DFT results

formula, symmetry, system, theory, remark, result
monoclinic hafnium oxide, P21/c, "Hf-site vanadium, charge -1, spin 1, about C1 symmetry, nucleus: O with 1 V at 2.02 Å and 2 Hf at 2.02 to 2.10 Å, 2.02 Å from the atom with the most spin", r²SCAN on HSE06 geometries, in a test radical the isotropic part was over 25% off the all-electron value, isotropic ¹⁷O HFCC -0.16 MHz; anisotropic part b of the ¹⁷O hyperfine interaction (A∥ = a_iso + 2b) -1.18 MHz
α-cristobalite SiO2(101) with a single-silanol density of 4.9 nm⁻², -, "band of the symmetric C-H stretch of CH3 bonded to C (one mode per cell) at the reacting site after the step O-H* + SiMe3(OEt) → O-SiMe2(OEt)* + CH4, 1.6 nm² supercell", rev-vdW-DF2, the product may have lower forms, average length of the bonds undergoing the stretching vibration 1.101 Å